Calculated properties

LiSrLaMg3N4 (C2/m, #12) by DFT-HSE06 => calculated E_g^dir 2.53 eV, calculated E_g^SOC 2.47 eV